First-principles data

Crystal; Symmetry; System; Theory; Remark; Result
AgCuAl2Se4; I-42m, no. 121; -; BEEF-vdW; -; frequency of the lowest Γ-point optical mode (negative values denote imaginary frequencies) 50.48 cm⁻¹
TiCo2Ge; Fm-3m, no. 225; +2% (110) biaxial strain; PET-OMat-S (machine-learned potential); -; frequency of the lowest Γ-point optical mode (negative values denote imaginary frequencies) 178.3 cm⁻¹
SrHfO3; Cmcm, no. 63; +1% (001) biaxial strain; r2SCAN; -; "frequency of the lowest Γ-point optical mode (negative values denote imaginary frequencies) -74.29 cm⁻¹; ε∞ (isotropic average) 4.079; polarization-averaged long-wavelength refractive index 2.020"
OsOBr2; Immm, no. 71; constrained to the OsOCl2 lattice; r2SCAN+D3(BJ); -; frequency of the lowest Γ-point optical mode (negative values denote imaginary frequencies) 102.5 cm⁻¹
In3Al3Sb2As4; P3m1, no. 156; -; HSE06; -; frequency of the lowest Γ-point optical mode (negative values denote imaginary frequencies) 31.32 cm⁻¹
ordered Bi2Te1.5S1.5; Pmn2_1, no. 31; shear strain of +2.25% between the [010] and [100] directions; PET-OMAD-S+D3(BJ) (machine-learned potential); doubtful: it relaxed to a cell whose proportions differ from the given one's by over 8%; frequency of the lowest Γ-point optical mode (negative values denote imaginary frequencies) 17.08 cm⁻¹
BaCuSbSe3; P21/m; -; PBEsol; -; "frequency of the lowest Γ-point optical mode (negative values denote imaginary frequencies) 37.09 cm⁻¹; isotropic average of the lattice thermal conductivity tensor at room temperature 1.119 W/(m·K); orientation-averaged phonon thermal conductivity at room temperature for isotopically pure material 1.121 W/(m·K)"
ZrZnSb2; Amm2; -; PBEsol; -; frequency of the lowest Γ-point optical mode (negative values denote imaginary frequencies) 71.99 cm⁻¹